DFT results

We ran DFT-PBEsol on the (0001) surface of Ni3Au2In2 (space group R-3m) (13.3 Å film) and found that its computed bandgap energy is 0.0 eV.
When a (110)-oriented surface of AlVO₄ (space group Cmcm) (thickness t = 4.5 Å) is calculated with DFT-HSE06, the computed bandgap energy is 3.6 eV.
We ran HSEsol on MgScAu₂ (space group P6₃/mmc) and found that its computed bandgap energy is 0.0 eV.
We ran DFT-HSE06 on Mg₃NiPd₂Ga₃ (space group P6̄2m) and found that its computed bandgap energy is 0.0 eV.
We ran DFT-HSE06 on a (112̄0)-oriented surface of ordered In₀.₂₅Ga₀.₇₅P₀.₇₅As₀.₂₅ (space group R3m) (thickness t = 5.9 Å) and found that its computed bandgap energy is 1.1 eV.
When ordered Mn₂CoSi₀.₂₅Ge₀.₇₅ (space group P4̄3m) is calculated with DFT-r2SCAN, the computed bandgap energy is 0.0 eV.
We ran DFT-HSE06 on W₃Sn (space group Pm3̄n) and found that its computed bandgap energy is 0.0 eV.
We ran DFT-HSE06 on a (101̄0)-oriented surface of Pd₆SnSb₂ (space group P6̄2m) (thickness t = 19.3 Å) and found that its computed bandgap energy is 0.0 eV.
When a (010)-oriented surface of MgPtPd₄ (space group Cmmm) (thickness t = 17.4 Å) is calculated with DFT-HSE06, the computed bandgap energy is 0.0 eV.
When Sr2SbSnP (space group P21/m) is calculated with DFT-PBEsol, the computed bandgap energy is 0.4 eV.
We ran TASK on a 2D sheet of FeWO₄Cl (space group P4/nmm) (1-layer) (remark: not the ground state) and found that its computed bandgap energy is 2.7 eV.
We ran r2SCAN+SOC on Ta2Rh2GaAl (space group Amm2) and found that its computed bandgap energy is 0.0 eV.